We ran r2SCAN+SOC on a neutral Ru-on-Mo antisite defect in RuMoNb2 in #123 (32-atom host supercell, chemical potentials taken from the elemental phases) (remark: doubtful: it includes the strain energy of another functional's geometry) and found that its energy of formation is -0.08 eV.